## Bi2Ge2Te5 (Cm), ε = +2.25% along [100], all other strain components zero
HSE06@PBE results
calculated bandgap energy: 0.47 eV

## Cd2AsCl, sheet
rSCAN results
remark: doubtful: so small a gap may close between the k-points
calculated bandgap energy: 0.05 eV